Calculated properties

HSE12 gives Cu3Au-type ZrPt3 a density of states within about 0.2 eV of the Fermi level of 0.067 states/eV per atom.
r2SCAN+D3(BJ) predicts that a neutral arsenic-on-calcium antisite defect in CaScAsO in Pmma, no. 51 (32-site supercell, all Δμ = 0 relative to the elemental phases) has a defect formation energy of 5.5 eV.
HISS predicts that a (010) slab of Cu2GeS2Se in Imm2, no. 44 (film 11.2 angstroms in thickness) (remark: doubtful: it includes the strain energy of another functional's geometry) has a surface energy of 0.3 J/m2.
DFT-HSE06 predicts that the neutral oxygen vacancy in SrScPO in Pmc21, no. 26 (32-site supercell, all Δμ = 0 relative to the elemental phases) (remark: doubtful: it includes the strain energy of another functional's geometry) has a defect formation energy of 6.8 eV.
DFT-HSE06 predicts that platinum substituting for palladium (site 2 of 3) in Pd3Cu3In2 in Pmmm, no. 47 (1 out of 12) has a density of states within about 0.4 eV of the Fermi level of 0.257 states/eV per atom.
r2SCAN+rVV10 predicts that nickel substituting for platinum (site 1 of 3) in La2Pt4Al3Si in P-4m2, no. 115 (1 out of 16) has a density of states within about 0.4 eV of the Fermi level of 0.569 states/eV per atom.
DFT (LDA) predicts that Ga substituting for Ge (site 7 of 9) in Sn2Ge9Si in P3m1 (1 in 36) (remark: doubtful: it includes the strain energy of another functional's geometry) has a substitution energy of 0.0 eV.
DFT-r2SCAN predicts that a freestanding sheet of MoSeTe in P63mc, no. 186 (1L) (remark: doubtful) has an electron affinity of 4.3 eV.
BLYP gives a (110) slab of AuCuIn in I4mm, no. 107 (film 9.6 angstroms in thickness) (remark: doubtful) a density of states within about 0.2 eV of the Fermi level of 0.323 states/eV per atom.
DFT-r2SCAN gives MgCu2SnSe4 in P-42m, no. 111 an energy of formation of -0.6 eV/atom.
DFT-HSE06 gives neutral interstitial indium in ordered In0.875Al0.125As0.625Sb0.375 in Pm, no. 6 (calculated in a cell of 32 atoms) a theoretical gap between filled and empty levels of 0.000 eV.
DFT-r2SCAN predicts that a (100) slab of Cu2In2Sb in C2/m, no. 12 (film 12.8 angstroms in thickness) has a density of states within about 0.2 eV of the Fermi level of 0.426 states/eV per atom.
DFT-r2SCAN predicts that titanium substituting for vanadium in VMo3 in Fm-3m, no. 225 (1 out of 8) has a lattice constant a of 6.224 Å, a mean distance from the doped site to its 8 nearest neighbours of 2.720 Å and a change in volume per atom of 0.529 %.
r2SCAN+SOC gives gallium substituting for tin (7-fold site) in Co3Sn7 in Im-3m, no. 229 (1 out of 28) a density of states within about 0.4 eV of the Fermi level of 0.392 states/eV per atom.
DFT-PBEsol gives the neutral antimony vacancy (4-fold site) in Sr2Ir4GeSb3 in P-4m2, no. 115 (30-site supercell, all Δμ = 0 relative to the elemental phases) a defect formation energy of 1.6 eV.
BEEF-vdW predicts that a (010) slab of CuCdAlS3 in Cm, no. 8 (film 3.8 angstroms in thickness) (remark: doubtful: it includes the strain energy of another functional's geometry) has a surface energy of 0.4 J/m2.
DFT-HSE06 gives the neutral selenium vacancy in Sn3As2Se6 in P-3, no. 147 (33-site supercell, all Δμ = 0 relative to the elemental phases) (remark: doubtful: it includes the strain energy of another functional's geometry) a defect formation energy of 0.8 eV.
MS-PBEl predicts that V3Se3S in Cm, no. 8 has a density of states within about 0.4 eV of the Fermi level of 0.397 states/eV per atom, a spin polarisation near the Fermi level of 95.93 % and a largest spin moment on one atom of 2.279 μB.
DFT-r2SCAN gives Hf3Zr3NbN8 in R-3m, no. 166 a lattice constant a of 6.372 Å and a lattice constant c of 15.67 Å.
vdW-DF-C09 gives cadmium substituting for gold in purple plague (AuAl2) (1 out of 8) (remark: doubtful: it includes the strain energy of another functional's geometry) a substitution energy of 1.9 eV.
mBEEF predicts that the (010) surface of HfRuSi in Pnma (6.1 Å film) has a theoretical band gap of 0.0 eV.
DFT-r2SCAN predicts that a (110) slab of TiTe4 in P4/mcc, no. 124 (film 13.7 angstroms in thickness) has a surface energy of 0.1 J/m2.
DFT-PBEsol gives a (001) slab of TiV3 in Cmcm, no. 63 (film 4.2 angstroms in thickness) a theoretical band gap of 0.0 eV.
r2SCAN-L predicts that OsTlO3 in R-3, no. 148 (remark: doubtful: the gap is so narrow that the bands may be crossed or inverted) has a theoretical band gap of 0.1 eV.
DFT-PBEsol gives As substituting for Ge (site 2 of 3) in Ti3Ta3Ge4 in C2 (1 in 12) a substitution energy of -0.2 eV.
r2SCAN+SOC gives a (100) slab of PtAu3In2 in C2/m, no. 12 (film 6.3 angstroms in thickness) (remark: doubtful: it includes the strain energy of another functional's geometry) a surface energy of 0.9 J/m2.
r2SCAN+SOC predicts that a freestanding sheet of ordered GeS0.375Se0.375Te0.25 in Cm, no. 8 (2 layers thick) (remark: doubtful) has an electron affinity of 3.5 eV.
DFT-PBEsol predicts that the (110) surface of Nb2WMo8 in C2/m (9.3 Å film) has a surface energy of 3.6 J/m2.
DFT-r2SCAN gives a (100) slab of Nb2Fe in I4/mmm, no. 139 (film 6.2 angstroms in thickness) a work function of 3.9 eV.
DFT-PBEsol gives CaMg2CdTeSe3 in Immm, no. 71 (remark: doubtful) a mean electronic relative permittivity of 8.274 and a long-wavelength refractive index (mean over directions) of 2.877.
DFT-r2SCAN gives the neutral lanthanum vacancy (next to 8 Ge and 8 Pd) in La2Pd4Ge3As in P4mm, no. 99 (calculated in a cell of 30 atoms) a mean outward shift of the defect site's first shell of neighbours of -0.006 Å and a largest shift of a host atom of 0.037 Å.
DFT-r2SCAN predicts that a neutral nitrogen interstitial in YTe2 in P4/nmm, no. 129 (supercell of 24 atoms, under yttrium-rich conditions) (remark: doubtful) has a defect formation energy of 3.8 eV.